[rSCAN] C₁₀H₈N₂ (space group P2₁/c) (remark: doubtful): directional harmonic mean hole mass ⟨1/m_h*⟩⁻¹ = 4.745 m_0
[SCAN+rVV10] C₇H₉NO₂S (space group P1), pressurized to 2 GPa (remark: doubtful): directional harmonic mean hole mass ⟨1/m_h*⟩⁻¹ = 2.474 m_0
[rev-vdW-DF2] MoSnO₂ (space group P3m1): DOS within ~0.2 eV of E_F = 0.451 states/eV per atom, average band velocity magnitude at E_F = 5.560 10⁵ m/s
[hybrid DFT (HSE06)] PbSn₂S₃ (space group P3̄m1), with the lattice vectors of PbSn₂Se₃: computed electronic band gap = 0.5 eV
[DFT (r2SCAN)] vanadium digermanide (VGe₂) (space group I4/mmm): density = 7.502 g/cm³, mean nearest-neighbour distance = 2.637 Å, cell length a = 3.260 Å, lattice constant c = 8.175 Å, average of the 10 shortest interatomic distances from the V site = 2.677 Å
[DFT (r2SCAN)] MnRh₂Pt₆ (space group C2/m) (remark: not the ground state): DOS within ~0.2 eV of E_F = 1.163 states/eV per atom, near-E_F spin polarization = 20.35 %, maximum spin magnetic moment on a single atom = 4.055 μ_B
[DFT (LDA)] MnGe₂ (space group P4/mmm), spin-unpolarized: mean atomic volume = 14 Å³/atom
[DFT-PBEsol] Ba₂Y₂O₅ (space group P2₁/c), with the lattice vectors of Ba₂Bi₂O₅: extinction coefficient at 589 nm = 0.000